First-principles data

At the r²SCAN+rVV10 with HSE06 band edges level, P-3m1 La2O3(0001) on Fm-3m K2PdCl6(111) shows a ΔEv (La2O3 relative to K2PdCl6) of 1.15 eV and a ΔEc (La2O3 relative to K2PdCl6) of 4.28 eV.
At the r²SCAN+rVV10 with HSE06 band edges level, monoclinic As2Te3 (001) with a γ-Sr2GeSe4 (100) overlayer, lattice match 2 shows a ΔEv (Sr2GeSe4 relative to As2Te3) of -1.08 eV and a ΔEc (Sr2GeSe4 relative to As2Te3) of 0.884 eV.
According to r²SCAN+rVV10 with HSE06 band edges, cubic InP (110) with a tetragonal CuAlSe2 (101) overlayer has a ΔEv (CuAlSe2 relative to InP) of -0.0615 eV and a ΔEc (CuAlSe2 relative to InP) of 0.866 eV.
At the r²SCAN+rVV10 with HSE06 band edges level, hexagonal MoTe2 (0001) with a rhombohedral CaSnF6 (01-12) overlayer shows a ΔEv (CaSnF6 relative to MoTe2) of -6.31 eV and a ΔEc (CaSnF6 relative to MoTe2) of 0.450 eV.
At the r²SCAN+rVV10 with HSE06 band edges level, R-3c AlF3(0001) on P63/mmc WS2(0001) shows a ΔEv (AlF3 relative to WS2) of -7.97 eV and a ΔEc (AlF3 relative to WS2) of 1.27 eV.
According to r²SCAN+rVV10 with HSE06 band edges, rhombohedral RhF3 (0001) with a cubic CdTe (111)B overlayer has a ΔEv (CdTe relative to RhF3) of 1.19 eV and a ΔEc (CdTe relative to RhF3) of -0.721 eV.
At the r²SCAN+rVV10 with HSE06 band edges level, rhombohedral KErTe2 (0001) with an InSe (0001) [P63/mmc] overlayer (remark: 4f levels left out) shows a ΔEv (InSe relative to KErTe2) of -1.72 eV and a ΔEc (InSe relative to KErTe2) of -2.25 eV.
At the r²SCAN+rVV10 with HSE06 band edges level, monoclinic Ga4GeO8 (20-1) with a rhombohedral Te4O9 (0001) overlayer shows a ΔEv (Te4O9 relative to Ga4GeO8) of 2.92 eV and a ΔEc (Te4O9 relative to Ga4GeO8) of 2.29 eV.
At the r²SCAN+rVV10 with HSE06 band edges level, cubic BaO (100) with a trigonal CaMg2Sb2 (0001) overlayer shows a ΔEv (CaMg2Sb2 relative to BaO) of 2.75 eV and a ΔEc (CaMg2Sb2 relative to BaO) of 0.701 eV.
At the r²SCAN+rVV10 with HSE06 band edges level, Cmc21 Ge2ON2(110) on Fm-3m LaN(100) shows a ΔEv (Ge2ON2 relative to LaN) of -1.90 eV and a ΔEc (Ge2ON2 relative to LaN) of 1.91 eV.
According to r²SCAN+rVV10 with HSE06 band edges, hexagonal CuScO2 (10-10) with a monoclinic ScAl3N4 (010) [wurtzite (11-20)] overlayer has a ΔEv (ScAl3N4 relative to CuScO2) of -0.440 eV and a ΔEc (ScAl3N4 relative to CuScO2) of 0.948 eV.
At the r²SCAN+rVV10 with HSE06 band edges level, orthorhombic Ca2Si (011) with a cubic GaSb (110) overlayer shows a ΔEv (GaSb relative to Ca2Si) of -0.371 eV and a ΔEc (GaSb relative to Ca2Si) of -0.433 eV.
According to r²SCAN+rVV10 with HSE06 band edges, Pnnm InS(010) on Pmn21 Cu2MgSiSe4(010) has a ΔEv (InS relative to Cu2MgSiSe4) of -0.806 eV and a ΔEc (InS relative to Cu2MgSiSe4) of -1.03 eV.
At the r²SCAN+rVV10 with HSE06 band edges level, tetragonal MgF2 (100) with an orthorhombic Sb2S3 (100) overlayer shows a ΔEv (Sb2S3 relative to MgF2) of 5.14 eV and a ΔEc (Sb2S3 relative to MgF2) of -2.71 eV.
According to r²SCAN+rVV10 with HSE06 band edges, tetragonal Zr3GeO8 (001) with an orthorhombic SrCaSn (100) overlayer has a ΔEv (SrCaSn relative to Zr3GeO8) of 3.90 eV and a ΔEc (SrCaSn relative to Zr3GeO8) of -1.19 eV.
At the r²SCAN+rVV10 with HSE06 band edges level, cubic Cu3NbS4 (110) with an orthorhombic YF3 (010) overlayer shows a ΔEv (YF3 relative to Cu3NbS4) of -5.42 eV and a ΔEc (YF3 relative to Cu3NbS4) of 2.31 eV.
According to r²SCAN+rVV10 with HSE06 band edges, InSe (0001) [P63/mmc] with a rhombohedral RbHoO2 (0001) overlayer (remark: 4f levels left out) has a ΔEv (RbHoO2 relative to InSe) of 0.757 eV and a ΔEc (RbHoO2 relative to InSe) of 4.70 eV.
At the r²SCAN+rVV10 with HSE06 band edges level, cubic Ge (110) with a monoclinic AlWO4 (20-1) overlayer shows a ΔEv (AlWO4 relative to Ge) of -1.88 eV and a ΔEc (AlWO4 relative to Ge) of -0.225 eV.
According to r²SCAN+rVV10 with HSE06 band edges, Pm-3m Ca3SnO(100) on I4/mmm Ca4Sb2O(001) has a ΔEv (Ca3SnO relative to Ca4Sb2O) of 2.26 eV and a ΔEc (Ca3SnO relative to Ca4Sb2O) of 1.13 eV.
At the r²SCAN+rVV10 with HSE06 band edges level, monoclinic BiVO4 (110) with an orthorhombic AgCu2PS4 (010) overlayer shows a ΔEv (AgCu2PS4 relative to BiVO4) of 1.24 eV and a ΔEc (AgCu2PS4 relative to BiVO4) of 0.593 eV.
At the r²SCAN+rVV10 with HSE06 band edges level, cubic Y3Al5O12 (110) with a cubic PbS (110) overlayer shows a ΔEv (PbS relative to Y3Al5O12) of 3.07 eV and a ΔEc (PbS relative to Y3Al5O12) of -2.73 eV.
According to r²SCAN+rVV10 with HSE06 band edges, cubic ZnGa2O4 (100) with a tetragonal CdSnAs2 (100) overlayer has a ΔEv (CdSnAs2 relative to ZnGa2O4) of 3.18 eV and a ΔEc (CdSnAs2 relative to ZnGa2O4) of -1.05 eV.
According to r²SCAN+rVV10 with HSE06 band edges, cubic KCl (100) with a rhombohedral Al2O3 (01-12) overlayer has a ΔEv (Al2O3 relative to KCl) of 0.455 eV and a ΔEc (Al2O3 relative to KCl) of 2.06 eV.
According to r²SCAN+rVV10 with HSE06 band edges, cubic SrS (100) with a trigonal CaMg2N2 (0001) overlayer has a ΔEv (CaMg2N2 relative to SrS) of 1.73 eV and a ΔEc (CaMg2N2 relative to SrS) of 1.62 eV.
According to r²SCAN+rVV10 with HSE06 band edges, monoclinic La2Si2O7 (011) with a rhombohedral LaAlO3 (10-14) overlayer has a ΔEv (LaAlO3 relative to La2Si2O7) of -0.175 eV and a ΔEc (LaAlO3 relative to La2Si2O7) of -1.88 eV.
According to r²SCAN+rVV10 with HSE06 band edges, C2/c BiVO4(010) on R-3m SnSb2Te4(0001) has a ΔEv (BiVO4 relative to SnSb2Te4) of -2.69 eV and a ΔEc (BiVO4 relative to SnSb2Te4) of 0.226 eV.
At the r²SCAN+rVV10 with HSE06 band edges level, cubic BeS (110) with a hexagonal MoSe2 (0001) overlayer, lattice match 2 shows a ΔEv (MoSe2 relative to BeS) of 1.70 eV and a ΔEc (MoSe2 relative to BeS) of -0.978 eV.
At the r²SCAN+rVV10 with HSE06 band edges level, A-type Nd2O3 (0001) with a cubic BaO (100) overlayer (remark: 4f levels left out) shows a ΔEv (BaO relative to Nd2O3) of 0.971 eV and a ΔEc (BaO relative to Nd2O3) of -1.07 eV.
At the r²SCAN+rVV10 with HSE06 band edges level, cubic BaF2 (110) with a cubic Y2O3 (110) overlayer shows a ΔEv (Y2O3 relative to BaF2) of 2.88 eV and a ΔEc (Y2O3 relative to BaF2) of -0.273 eV.
At the r²SCAN+rVV10 with HSE06 band edges level, orthorhombic AlInN2 (010) [wurtzite (10-10)] with a hexagonal InN (11-20) overlayer, lattice match 2 shows a ΔEv (InN relative to AlInN2) of 0.564 eV and a ΔEc (InN relative to AlInN2) of -1.27 eV.
At the r²SCAN+rVV10 with HSE06 band edges level, P-3m1 Mg3Sb2(0001) on P-3m1 SnSe2(0001) shows a ΔEv (Mg3Sb2 relative to SnSe2) of 1.36 eV and a ΔEc (Mg3Sb2 relative to SnSe2) of 0.611 eV.
According to r²SCAN+rVV10 with HSE06 band edges, tetragonal CuAlS2 (110) with a monoclinic Cu2GeS3 (010) overlayer has a ΔEv (Cu2GeS3 relative to CuAlS2) of 0.942 eV and a ΔEc (Cu2GeS3 relative to CuAlS2) of -0.963 eV.